{"formula": "Zr2MoCu", "sg": "Fm-3m", "xc": "r2SCAN+rVV10+SOC", "ΔH_f [eV/atom]": -0.06}